DFT results

We ran r2SCAN on the (012) facet of GaBa3LiP2H2S in Pmm2 (remark: may be polar) and found that its surface energy γ is 0.59 J m-2.